## Ga₃Zr (I4/mmm)
DFT (PBE) results
electronic density of states near the Fermi level (within about 0.2 eV): 0.287 states/eV per atom
average Fermi velocity: 7.220 10⁵ m/s

## Heusler AlAu₂Mn, (110) face, thickness t = 4.5 Å
LDA (VWN) results
electronic density of states near the Fermi level (within about 0.2 eV): 0.530 states/eV per atom
electron spin polarization in an energy window around EF: -8.87 %
max. atomic spin moment ms: 4.104 Bohr magnetons

## MoW₂Nb₂ (C2/m), (100) face, thickness t = 6.5 Å
DFT (PBEsol) results
electronic density of states near the Fermi level (within about 0.2 eV): 0.994 states/eV per atom

## CoPt, (001) film, about 9 Å thick ({311} on the underlying cubic axes)
DFT (PBEsol) results
electronic density of states near the Fermi level (within about 0.2 eV): 1.244 states/eV per atom
electron spin polarization in an energy window around EF: -69.69 %
max. atomic spin moment ms: 1.946 Bohr magnetons

## TaMo4, (0001) film, about 14 Å thick ({111} on the underlying cubic axes), with W for the outermost Mo
DFT (r2SCAN) results
electronic density of states near the Fermi level (within about 0.2 eV): 0.636 states/eV per atom

## Ni₂FeMn (I-4m2)
DFT-LDA results
electronic density of states near the Fermi level (within about 0.2 eV): 0.693 states/eV per atom
average Fermi velocity: 3.228 10⁵ m/s
electron spin polarization in an energy window around EF: -36.36 %
max. atomic spin moment ms: 3.475 Bohr magnetons

## FeB-type NiY
DFT (PBE) results
electronic density of states near the Fermi level (within about 0.2 eV): 0.749 states/eV per atom

## rocksalt NbC, (001) face, thickness t = 11.2 Å
PW91 results
electronic density of states near the Fermi level (within about 0.2 eV): 0.368 states/eV per atom